Simulation summary

compound, space group, system, theory, remark, ionization energy [eV]
Gd(SH)S(001), #11, -, r2SCAN+rVV10, -, 6.6
BaAg₂SiS₄(010), #23, -, r2SCAN, -, 5.3
hexagonal magnesium boron nitride(10-10), -, -, r2SCAN, -, 3.8
erbium copper antimonide Er₃Cu₃Sb₄, #220, (110) facet, r2SCAN+rVV10, 4f levels left out, 3.5